{"formula": "VO", "sg": "R-3m", "xc": "TM", "density of states within about 0.2 eV of the Fermi level [states/eV per atom]": 0.702, "mean Fermi velocity [10⁵ m/s]": 4.543}
{"formula": "triclinic Cd4Zn2Se2Te3S", "sg": "#1", "case": "under biaxial strain of +2% in the (100) plane", "xc": "DFT (PBEsol)", "remark": "without LO-TO splitting", "top optical phonon [cm⁻¹]": 269}
{"formula": "Mg3Al", "sg": "Fm-3m", "xc": "DFT (r2SCAN)", "volume [Å³ per atom]": 20.5}
{"formula": "V2PdCu", "sg": "P4/mmm", "xc": "DFT (r2SCAN)", "density of states within about 0.2 eV of the Fermi level [states/eV per atom]": 1.009, "mean Fermi velocity [10⁵ m/s]": 3.278, "Drude plasma energy (mean over directions) [eV]": 4.965, "Drude plasma energy (in the basal plane) [eV]": 5.367, "Drude plasma energy (along c) [eV]": 4.040, "resistivity times mean free path, ρλ (mean over directions) [10⁻¹⁶ Ω m²]": 8.085}
{"formula": "Sc2CuAgSn2S6", "sg": "Cm", "case": "+1% uniaxial strain along [100]", "xc": "DFT (r2SCAN)", "energy relative to the unstrained cell [meV/atom]": 0.275, "uniaxial stress, positive in tension [GPa]": 0.407}
{"formula": "orthorhombic TiMoRu2", "sg": "#63", "xc": "DFT (r2SCAN)", "volume [Å³ per atom]": 14.5}
{"formula": "Zr6Ga2P", "sg": "P-62m", "xc": "AM05", "energy of formation [eV per atom]": -0.76}
{"formula": "tetragonal ordered In0.5Ga0.375Al0.125P", "sg": "#115", "xc": "DFT (r2SCAN)", "remark": "without LO-TO splitting", "top optical phonon [cm⁻¹]": 439}